Simulation summary

At the HSE06 level, N_i in alpha-aluminum(III) oxide [R-3c] (μ_tot(q = +2) = 1 μB, μ_tot(q = +1) = 2 μB) (remark: the same atoms are lower as another defect) shows a (2+/1+) charge transition level above the VBM of 2.17 eV and a (2+/1+) charge transition level below the CBM of 5.95 eV.